First-principles data

When a sheet of HfZrSe4 (+1.2% uniaxial strain in its plane, at right angles to a shortest lattice vector) is calculated with MACE-MPA-0+D3(BJ) (machine-learned potential), the energy relative to the unstrained cell is 1.194 meV/atom and the uniaxial stress, positive in tension is 0.768 N/m.